DFT-PBE gives Al₅In (space group P2/m, no. 10) a density of 3.764 g/cm³, a mean distance to the nearest neighbour of 2.861 Å, a lattice constant a of 5.133 Å, a lattice constant b of 2.980 Å, a lattice constant c of 7.204 Å and a β of the conventional cell of 90.69 °. DFT-PBE gives Hg4STe3 (space group P-4m2) a density of 7.379 g/cm³, a mean distance to the nearest neighbour of 2.791 Å, a lattice constant a of 4.604 Å, a lattice constant c of 12.93 Å and a mean distance from the Hg site to its 4 nearest neighbours of 2.815 Å. DFT-PBEsol predicts that PtHf₃Si₄ (space group Pm, no. 6) has a density of 10.66 g/cm³, a mean distance to the nearest neighbour of 2.578 Å, a lattice constant a of 5.305 Å, a lattice constant b of 3.688 Å, a lattice constant c of 6.770 Å and a β of the conventional cell of 97.51 °. DFT-PBEsol gives CuAgB2H8 (space group P3m1) a density of 3.126 g/cm³, a mean distance to the nearest neighbour of 1.345 Å, a lattice constant a of 4.048 Å, a lattice constant c of 7.528 Å and a mean distance from the Cu site to its 7 nearest neighbours of 1.986 Å. DFT-r2SCAN gives NaAsF₆ (space group R-3, no. 148) a density of 3.602 g/cm³, a mean distance to the nearest neighbour of 1.856 Å, a lattice constant a of 7.155 Å, a lattice constant c of 6.610 Å and a mean distance from the Na site to its 12 nearest neighbours of 2.718 Å. DFT-PBE predicts that GaAlMg₁₄ (space group P-6m2, no. 187) has a density of 2.074 g/cm³, a mean distance to the nearest neighbour of 3.108 Å, a lattice constant a of 6.319 Å, a lattice constant c of 10.12 Å and a mean distance from the Ga site to its 12 nearest neighbours of 3.129 Å. DFT-PBE predicts that Heusler AuCuZn2 (space group Fm-3m) has a density of 11.04 g/cm³, a mean distance to the nearest neighbour of 2.674 Å, a lattice constant a of 6.174 Å and a mean distance from the Cu site to its 8 nearest neighbours of 2.674 Å. When it is measured, a = 6.127 Å (β″, Heusler (Cu2MnAl type), alloy 25.22 Au, 24.72 Cu, 50.06 at.% Zn). DFT-PBEsol predicts that Re₃Mo (space group P-6m2, no. 187) has a density of 18.36 g/cm³, a mean distance to the nearest neighbour of 2.726 Å, a lattice constant a of 2.756 Å, a lattice constant c of 9.002 Å and a shortest distance from Mo to another atom of 2.756 Å. DFT-PBEsol gives MnTe (space group Cmc2₁, no. 36) a density of 5.244 g/cm³, a mean distance to the nearest neighbour of 2.651 Å, a lattice constant a of 4.371 Å, a lattice constant b of 7.365 Å, a lattice constant c of 7.182 Å and a mean distance from the Te site to its 4 nearest neighbours of 2.659 Å. Measurements on MnTe (hexagonal, P63/mmc) find a density of 6 g/cm³ (298 K). DFT-PBE gives CrHfO₅ (space group Pm, no. 6) (remark: doubtful) a density of 5.837 g/cm³, a mean distance to the nearest neighbour of 1.807 Å, a lattice constant a of 3.951 Å, a lattice constant b of 3.607 Å, a lattice constant c of 6.269 Å and a β of the conventional cell of 98.51 °. DFT-PBEsol gives NbBiSr₂O₆ (space group Pmm2, no. 25) a density of 5.718 g/cm³, a mean distance to the nearest neighbour of 2.084 Å, a lattice constant a of 3.977 Å, a lattice constant b of 7.820 Å, a lattice constant c of 5.351 Å and a mean distance from the Sr site to its 8 nearest neighbours of 2.758 Å. DFT-PBEsol predicts that InGa₂PSb₂ (space group P3m1, no. 156) has a density of 5.301 g/cm³, a mean distance to the nearest neighbour of 2.579 Å, a lattice constant a of 4.259 Å, a lattice constant c of 10.54 Å and a mean distance from the P site to its 4 nearest neighbours of 2.535 Å. DFT-PBEsol predicts that Ta₂Zr (space group Fd-3m, no. 227) has a density of 12.75 g/cm³, a mean distance to the nearest neighbour of 2.911 Å, a lattice constant a of 7.786 Å and a mean distance from the Zr site to its 16 nearest neighbours of 3.264 Å. DFT-PBEsol gives AlGaY₂N₄ (space group P2/m, no. 10) a density of 5.941 g/cm³, a mean distance to the nearest neighbour of 2.210 Å, a lattice constant a of 5.429 Å, a lattice constant b of 3.233 Å, a lattice constant c of 5.611 Å and a β of the conventional cell of 110.3 °. DFT-r2SCAN predicts that Mg2TeS (space group Cm) has a density of 3.135 g/cm³, a mean distance to the nearest neighbour of 2.537 Å, a lattice constant a of 7.463 Å, a lattice constant c of 6.917 Å, a β of the conventional cell of 90.01 ° and a mean distance from the Mg site to its 4 nearest neighbours of 2.627 Å. DFT-r2SCAN predicts that KBiTi2O6 (space group Fm-3m) has a density of 6.197 g/cm³, a mean distance to the nearest neighbour of 2.107 Å, a lattice constant a of 7.783 Å and a mean distance from the Ti site to its 6 nearest neighbours of 1.946 Å. As measured, K0.5Bi0.5TiO3 (alloy, tetragonal, P4mm) has a density of 5.77 g/cm³ (ceramic, 298 K, X-ray density, powder XRD Rietveld).